{"compound": "Mg4Pd2Ag3", "space_group": "P-3m1, no. 164", "system": "Zn_Mg defect (next to 7 Ag, 4 Mg and 3 Pd), site fraction 1/16", "method": "SevenNet-l3i5 (machine-learned potential)", "energy of substitution [eV]": 0.25}
{"compound": "VW3N4", "space_group": "Pmm2, no. 25", "system": "Bi_W defect (site 1 of 3), site fraction 1/12", "method": "r2SCAN+SOC", "remark": "doubtful: it includes the strain energy of another functional's geometry", "energy of substitution [eV]": 5.34}
{"compound": "AlB2-type titanium diboride", "space_group": "P6/mmm, no. 191", "system": "Ir_Ti defect, site fraction 1/8", "method": "HSE", "remark": "doubtful: it includes the strain energy of another functional's geometry", "energy of substitution [eV]": 4.96}
{"compound": "Hf3Fe2Ni", "space_group": "P4/mmm, no. 123", "system": "Pd_Ni defect, site fraction 1/4", "method": "GGA-PBEsol", "energy of substitution [eV]": -0.27}
{"compound": "stannite CZTS", "system": "Sc_Sn defect, site fraction 1/5", "method": "GGA-PBEsol", "energy of substitution [eV]": -2.83}
{"compound": "SnGe5Si2", "space_group": "I-4, no. 82", "system": "Pb_Sn defect, site fraction 1/5", "method": "GGA-PBEsol", "energy of substitution [eV]": 0.65}
{"compound": "Sc4CuC2Sb", "space_group": "P-6m2", "system": "Sn substituting for Sb, 1 in 4", "method": "MACE-MPA-0 (machine-learned potential)", "energy of substitution [eV]": 0.03}
{"compound": "Y4CuSn8", "space_group": "Pmm2, no. 25", "system": "Sc_Y defect (site 3 of 4), site fraction 1/8", "method": "PET-OMat-S (machine-learned potential)", "energy of substitution [eV]": 0.52}